{"formula": "Rh2CoAl", "sg": "P3m1, no. 156", "xc": "r2SCAN", "atomic volume [Å³/atom]": 13.0}
{"formula": "ScInGaCrO6", "sg": "R3, no. 146", "xc": "LDA+U", "remark": "doubtful: it includes the strain energy of another functional's geometry", "formation energy referenced to the R3 phases of ScIn2CrO6 and ScGa2CrO6 [meV/atom]": -0.166}
{"formula": "W", "sg": "Pm-3n", "case": "(110) surface, 15.1 Å film", "lab value": "W (Im-3m): mean surface energy 2.9 J/m²", "xc": "EAM (force field)", "surface energy per unit area [J/m^2]": 2.02}
{"formula": "Y2CoAl4Ge2 (101) surface", "sg": "I4/mmm, no. 139", "case": "8.0 Å film", "xc": "LDA", "remark": "doubtful: it includes the strain energy of another functional's geometry", "surface energy per unit area [J/m^2]": 1.70}
{"formula": "TiCu2Ge", "sg": "P4/mmm", "case": "neutral Cu vacancy, 32-atom cell", "xc": "HISS", "D(E) averaged from about 0.4 eV below to about 0.4 eV above E_F [states/eV per atom]": 0.338}
{"formula": "Ag3PSe4", "sg": "Pmn2_1, no. 31", "xc": "HSE06", "theoretical largest energy gap near the Fermi level [eV]": 1.312, "theoretical energy of the lowest unoccupied state relative to the highest occupied state [eV]": 1.312}
{"formula": "Ti4C3O (11-20) surface", "sg": "R-3m, no. 166", "case": "4.6 Å film", "xc": "PBEsol+DMFT", "theoretical energy band gap [eV]": 0.00}
{"formula": "LaZnSbS", "sg": "R-3m, no. 166", "case": "Te_{Sb} center, 1 in 8", "xc": "r2SCAN", "theoretical energy of the lowest unoccupied state relative to the highest occupied state [eV]": 0.000}
{"formula": "SrPd3Si", "sg": "C2/m, no. 12", "xc": "OFR2", "D(E) averaged from about 0.4 eV below to about 0.4 eV above E_F [states/eV per atom]": 0.403}
{"formula": "TaCu2Al", "sg": "P4mm, no. 99", "case": "Ga_{Al} center, 1 in 8", "xc": "r2SCAN", "D(E) averaged from about 0.4 eV below to about 0.4 eV above E_F [states/eV per atom]": 0.358}
{"formula": "L12 Pt3Sn", "sg": "Pm-3m", "case": "Pb substituting for Sn, 1 in 8", "xc": "HSE06", "D(E) averaged from about 0.4 eV below to about 0.4 eV above E_F [states/eV per atom]": 0.241}
{"formula": "Mg4RhAu2Ag (11-20) surface", "sg": "R-3m, no. 166", "case": "6.8 Å film", "xc": "r2SCAN", "surface energy per unit area [J/m^2]": 1.06}